Calculated properties

HSEsol predicts that orthorhombic NaCdAs (Pbca, orthorhombic) has a calculated least direct gap of 0.06 eV, a density of 5.31 g/cm³ and an energy above competing phases of 31 meV/atom.
r²SCAN gives rhombohedral KNaSb₂O₆ (R-3, rhombohedral) a bulk modulus of 80 GPa.
HSE06 predicts that tetragonal Rb₂Zn₅O₆ (P-4m2, tetragonal) has a calculated band gap of 2.5 eV.
r²SCAN predicts that a (1 0 0)-oriented surface of orthorhombic ruthenium disulfide (RuS₂) (Pbca, orthorhombic) has a surface energy of 1.3 J/m².
HSE06 gives InN (Pm-3n) a calculated least direct gap of 0.95 eV. In the lab, InN (P63mc) shows a band gap of 0.7 eV (approximate).
r²SCAN predicts that tetragonal Zn₁₉Ta₁₄Te₁₈S₄ (P-4m2, tetragonal) has a lowest plasma frequency of any direction of 0.02 eV, a highest plasma frequency of any direction of 2.08 eV, a plasma frequency along a of 2.08 eV, a plasma frequency along b of 2.08 eV, a plasma frequency along c of 0.02 eV and a root-mean-square Fermi velocity of 3.93 10⁵ m/s.
Boltzmann equation in the hybrid HSE06 predicts that LuCuO3 (Pnma) has a share of the lattice thermal conductivity that is tunnelling between modes at 300 K by the Boltzmann equation in HSE06 of 4.71 %, a ratio of the best direction's lattice thermal conductivity to the worst's at 300 K by the Boltzmann equation in HSE06 of 2.41, a lattice thermal conductivity in its worst direction at 300 K by the Boltzmann equation in HSE06 of 4.02 W/(m K), a mean width of the phonons, as a share of their frequency, in HSE06 at 300 K of 1.6 % and a mean lattice thermal conductivity in HSE06 at 300 K of 6.4 W/(m K).
r2SCAN with the gap of HSE06, with independent particles predicts that Fe7TaO12 (P1) has a film's extinction coefficient k at 193 nm of 1.26 and a film's refractive index n at 193 nm of 2.05.
Boltzmann equation in the hybrid HSE06 gives HfSnO4 (Cmmm) (temperature: 300, grain: 20) a mean lattice thermal conductivity at 300 K by the Boltzmann equation in HSE06 of 33.77 W/(m K), a lattice thermal conductivity in its worst direction at 300 K by the Boltzmann equation in HSE06 of 25.05 W/(m K), a ratio of the best direction's lattice thermal conductivity to the worst's at 300 K by the Boltzmann equation in HSE06 of 1.93, a mean width of the phonons, as a share of their frequency, at 300 K by the Boltzmann equation in HSE06 of 1.03 %, a share of the lattice thermal conductivity that is tunnelling between modes at 300 K by the Boltzmann equation in HSE06 of 1.02 % and a mean lattice thermal conductivity in HSE06 at 300 K in grains of 20 nm of 9.6 W/(m K).
r2SCAN+rVV10 predicts that orthorhombic Nd₁₄Bi₆O₁₅ (Immm, orthorhombic) (remark: 4f moments left out) has a magnetic moment of 0.0 μB per atom.
HSE06 predicts that trigonal Ni₂Cr₂Ge₂O₉ (P-3c1, trigonal) has a calculated band gap of 4.5 eV.
r2SCAN+rVV10 gives orthorhombic Rb₂In₂TeS₃ (Fmm2, orthorhombic) a formation energy of -1.1 eV per atom.